Calculations on beta-quartz SiO2 (under biaxial strain of -2.4% in the (0001) plane) with r²SCAN yield a unit cell dimension a of 4.938 Å, a c-axis length of 5.695 Å, a volumetric mass density of 2.489 g cm⁻³, a ⟨d_NN⟩ of 1.603 Å, a shortest O nearest-neighbour distance of 1.603 Å and a maximum first-shell bond length around oxygen of 1.603 Å. Experiment gives unstrained SiO2 (α-quartz (high-temperature form), P6222) a density of 2.52 g/cm³. Experiment gives unstrained SiO2 (β-quartz, P6222) a = 5.01, c = 5.47 Å (high-temperature phase).